Calculated properties

Calculations on a parallel-plate capacitor of wurtzite-type AlN(0001) with both Pt(111) plates grounded (8 cation planes thick, fcc Pt strained to fit the film, single domain, with 1/3 O added for each outermost cation at its top interface, polarized away from the top interface) with r2SCAN+rVV10 (remark: the same calculation in HSE06 missed its lab check; an electrode reconstructed; an interface reacted) yield an electron SBH at the interface on the tail side of the polarization vector of 3.32 eV, an n-type Schottky barrier with polarisation pointing towards the interface of 3.47 eV, a p-type Schottky barrier with polarisation pointing away from the interface of 1.61 eV and a hole barrier Φ_h at the interface with positive bound polarization charge of 1.47 eV.

With r2SCAN+rVV10 with HSE06 band edges, we obtain for Cr on Al's site in Al2SbAs in P-4m2 (an ordered alloy, in the growth that favours it most, with chemical potentials relative to the elements of -0.13 eV for Cr and -0.31 eV for Al) (remark: not checked against measurements) a formation energy (charge +1, Fermi level at VBM) of 1.21 eV, a formation energy (charge 0, Fermi level at VBM) of 1.38 eV, a formation energy (charge -1, Fermi level at VBM) of 2.38 eV, a formation energy (charge -2, Fermi level at VBM) of 4.15 eV and a ΔH_f (E_F = E_VBM + E_g/2) of 1.38 eV.

With r2SCAN on r2SCAN+rVV10 geometries, we obtain for an F atom (in F5W; bonded to W; F-W 1.89 Å) of the adsorbed product of the step WF6 → WF5* + F* on clean Ir(111) surface (adsorbate coverage of 0.98 per nm²) (remark: the product may have lower forms; a charge-transfer final state, so the main line may lie higher) a Bader charge of F with the core hole (hole charge included) of 0.03 e and an adsorbate Bader electron gain in the core-hole state (overstates charge transfer) of 0.84.

Calculations on the gas-phase reaction Fe(CO)4(PF3) → Fe(CO)3(PF3) + CO with a collision-limit estimate on PBE0-D3(BJ) (remark: not checked against measurements) yield a log10(k∞,max/s⁻¹) at 200 °C of 1.7.

With r2SCAN+rVV10, we obtain for a surface Al atom (bonded to 8 Al, and to W of the adsorbate; 0.2 Å below the adsorbate-free surface's top heavy atom) beside the adsorbed product of the step WF6 → WF5* + F* on clean Al(111) surface (adsorbate coverage of 0.91 per nm²) (remark: the product may have lower forms) a smallest bond length d(Al–Al) of 2.68 Å, a longest Al–Al bond length of 2.86 Å and a length of the Al-W bond to the adsorbed species of 2.60 Å.

With rev-vdW-DF2//r2SCAN+rVV10, we obtain for the reaction SnBr4* → Sn vacancy + SnBr4(g) at a top Sn atom (originally bonded to 6 F) on SnF4 (001) (in-plane supercell area: 1.65 nm2) (remark: not checked against measurements; a state may be metastable) an energy change on desorption of the etch product of 1.38 eV.

Calculations on LaLuO3 in its perovskite form (coherent (111) film at +2% biaxial strain, one P21/c domain, pseudocubic axes a, b, c from shortest to longest, 0 K, strain held constant) with r2SCAN+rVV10 with PBEsol's Born charges and ε∞ (remark: not checked against measurements) yield a Tr(ε_static)/3 of 30.5, a static out-of-plane permittivity of 30.9, a static dielectric constant ε_0 in the a direction of 28.4, a total (electronic + ionic) dielectric constant along b of 28.4 and a static k value in the c direction of 34.7.

Calculations on H2(ads) → 2 H(ads) on Ru(0001) covered with 2.9 CH2CHCH2 nm⁻² (periodic surface cell of 1.02 square nanometres) with rev-vdW-DF2 yield a hydrogen–hydrogen distance in the transition structure (bond being broken) of 1.11 Å, a modulus of the imaginary harmonic frequency of the transition structure on a rigid slab of 650 cm-1 and a transition-state net Bader charge of the adsorbate of -0.16 e.

Calculations on an O atom (in a molecule with no bond to the surface; bonded to H and C; donating an H bond to O) of intact adsorbed tBuCOOH on trimethylsilylated α-cristobalite SiO2(101) (2.4 OSiMe3/nm², 2.4 OH/nm²) (adsorbate coverage of 0.61 per nm²) with HSE06 ΔSCF on r2SCAN+rVV10 geometries (remark: its lab check passed, but had no case like this; one of several forms of this termination; at best metastable, as a reacted form is lower) yield an O 1s binding energy (referenced to the vacuum level of the adsorbate-free surface, calibrated to one measured line) of 538.47 eV and a XPS chemical shift of O 1s from the substrate component of 1.24 eV.

Calculations on aqueous Mo-O scission with H3PO4 as the etching species (MoO2(OH)-OMoO2OH cluster for MoO3) (2 extra explicit H2O, [etchant] = 1 M, incoming ligand coordinates to the metal first) with PBE0-D3(BJ)/SMD//B3LYP-D4 (remark: this method missed its lab check; the change with temperature is unreliable; a lower path may exist; the metal has fewer neighbors than in many solids, so may react far more easily than its film; the metal may hold too few waters; ωB97M-V's barriers on metals are below measured ones; forms with a further bridge, which can be much lower, were left out) yield a log10(k_Eyring/s⁻¹) per bond at 80 °C with 1 mol/L etchant of 6.6 and a log10(k_Eyring/s⁻¹) per bond at 160 °C with 1 mol/L etchant of 5.8.

With ωB97X-D3(BJ), we obtain for the gas-phase abstraction PtCl2(CO)2 + GeH3 → PtCl(CO)2 + GeH3Cl a first product's Hirshfeld charge on platinum of 0.23 e, a length of the newly formed Ge–Cl bond in the second product of 2.15 Å, a MBO of the newly formed Ge–Cl bond in product 2 of 1.01 and a Hirshfeld atomic charge of Ge in the second reaction product of 0.33 e.

Calculations on a Ga atom (bonded to 5 O; to 6 O without the defect; 2.82 Å from the defect) at an O vacancy with one H 2.3 Å away (charge -1; as H on metal; the missing O was bonded to 2 In and 2 Ga; the metals nearest to the vacant site are In at 1.8 Å, Ga at 2.2 Å, In at 2.4 Å, Ga at 2.4 Å and In at 2.8 Å) in amorphous In-Ga-Zn oxide (In:Ga:Zn = 3:2:1) with HSE06 on r2SCAN geometries (remark: such values missed their lab check; a learned potential made the glass; metals trap two of the electrons, and in HSE06 such forms are almost never as stable as charge +1) yield a quadrupole interaction constant C_Q of the ⁷¹Ga nucleus of 27.1 MHz.

Calculations on tantalum replacing indium in wurtzite indium nitride in P6_3mc (q = +2, without phonon-carrier scattering, orientational average) with r2SCAN + T-matrix and Boltzmann transport (remark: this method missed its lab check on dopants that give free carriers; the defect's scattering is probably a little low) yield a defect concentration for a 10% reduction in lattice thermal conductivity at 300 K of 1.2e+19 cm^-3 and a defect concentration for a 50% reduction in lattice thermal conductivity at 300 K of 1.7e+20 cm^-3.

Calculations on CH4 on the bare surface of amorphous Al2O3 (molecular adsorption, coverage 0.90 nm⁻²) with ωB97M-V//r2SCAN+rVV10 (remark: not checked against measurements; one small patch, and a learned potential made the glass) yield an E_slab+ads − E_slab − E_ads,free of -0.27 eV.

Calculations on the hydrogen interstitial paired with manganese replacing gallium in wurtzite gallium nitride in P6_3mc (charge +1, spin 2, about Cs symmetry, nucleus: Ga with 4 N at 1.91 to 1.99 Å and 1 Mn at 2.72 Å, 2.72 Å from the atom with the most spin, mean of 2 alike) with DD-PBE0 on HSE06 geometries (remark: the isotropic part lacks core polarization) yield an isotropic hyperfine parameter a(⁶⁹Ga) of 8.55 MHz and a Ga-69 dipolar hyperfine constant A_dip (A∥ = A_iso + 2A_dip) of 1.02 MHz.

With HSE06 ΔSCF on r2SCAN+rVV10 geometries, we obtain for a Si atom (in ClH2Si; bonded to 2 H and Cl, and to O of the surface) of the adsorbed product of the step O-H* + SiH2Cl2 → O-SiH2Cl* + HCl on OH/H-terminated Ge(100)-(2×1) (one of each per dimer, all OH on the same side of the dimer row) (adsorbate coverage of 0.78 per nm²) (remark: not checked against measurements; the product may have lower forms) a Si 2p3/2 core-level shift (CLS) referenced to Si with 2 H and 2 Cl neighbors in the free SiH2Cl2 molecule of -2.16 eV.

Calculations on Al:CdS in the wurtzite (P6₃mc) structure at [Al] = 2.8×10²⁰ cm⁻³, i.e. 1.39% of the Cd sites (periodic dopant array, charge state q = 0, cell fixed to the undoped r2SCAN+rVV10 lattice, no SOC) with r²SCAN (remark: not checked against measurements) yield an electron–dopant scattering potential (rms matrix element × cell volume) for states 0.31 Å⁻¹ apart and 0.46 eV from the band edge of 100 eV Å³.

With r2SCAN+rVV10//rev-vdW-DF2, we obtain for the reaction SiH3Cl* → SiH3* + Cl* on Ni/Si-terminated NiSi(111) precovered with 1.3 iPr-amd per nm² (1.54 nm² cell, iPr-amd: N,N'-diisopropylacetamidinate) (remark: the same calculation in rev-vdW-DF2 missed its lab check on clean surfaces' barriers; the clean surface was searched harder than the layer; only an estimate, as no saddle converged; the clean surface's cell may differ in width; it binds differently on the clean surface) a TS energy shift, covered minus clean surface, gas-referenced of -0.54 eV.

With HSE, we obtain for scandium replacing silicon paired with gallium replacing silicon in 4H-silicon carbide in P6_3mc (charge-state-specific ground-state geometry) (remark: not checked against measurements) a min eig(P_ij), elastic dipole tensor, q = -1, E_F − E_VBM = 0 (positive for expansion) of 15.8 eV, an elastic dipole tensor, middle principal component, q = -1, E_F at VBM, positive if the defect expands the lattice of 21.2 eV and a largest eigenvalue of the defect force-dipole tensor at charge -1, with the Fermi level at the valence band edge (positive when the defect expands the lattice) of 22.0 eV.

With ωB97M-V/SMD//B3LYP-D4, we obtain for the aqueous cleavage of the Si-B bond of SiH2(OH)-BH3⁻ (a cluster model of boron-doped silicon) by OH⁻ with N(CH3)4⁺ (direct mechanism with no adduct intermediate, 3 additional explicit waters, preformed etchant complex at 1 mol/L) (remark: this method missed its lab check; the change with temperature is unreliable) a Δ‡G at 80 °C (greatest increase from the reactants or any preceding local minimum) of 151.7 kJ mol⁻¹ and a log10 of the pseudo-first-order Eyring rate constant per bond in s⁻¹ at 80 °C and 1 mol/L preassociated etchant of -9.6.

Calculations on the (223) surface of TiN in Fm-3m (unreconstructed, vicinal to Ti-ended (111), lowest-energy edge termination in PBEsol at midway chemical potentials, whose least coordinated atom is N with 3 neighbours, with 1.3 more N atoms per period than the crystal and its terraces would have) with LDA on rescaled PBEsol geometries (remark: not checked against measurements) yield a work function Φ of 4.53 eV. As measured, TiN (Fm-3m) has a work function of 3.75 eV.

Calculations on the reaction Sr(PEt3)* + 2 F* → Sr vacancy + SrF2(PEt3)(g) at a top Sr atom (originally bonded to 7 F) on SrF2 (111) (in-plane supercell area: 1.29 nm2) with HSE06-D3(BJ)//r2SCAN+rVV10 (remark: not checked against measurements) yield an energy change on desorption of the etch product of 6.73 eV.

With optB86b-vdW on r2SCAN geometries, we obtain for In impurity in cubic nickel disilicide in Fm-3m (element-rich limits at μ_i = μ_i(pure element) or where a vacancy formation energy reaches zero, other compounds neglected) (remark: not checked against measurements) an activation energy for interstitial diffusion at equilibrium under Ni-rich conditions, referenced to the most stable site of 6.17 eV and an activation energy for interstitial diffusion at equilibrium under Si-rich conditions, referenced to the most stable site of 5.68 eV.

With GGA-PBEsol, we obtain for rs-GaN with 16.7 cation% Ca and 16.7 cation% Sn (cell and ions relaxed to zero stress, single Ga32Ca8Sn8N48 SQS cell) (remark: the same calculation in r2SCAN+rVV10 missed its lab check) an energy difference from the wurtzite phase, E − E_wurtzite of 430.5 meV per formula unit.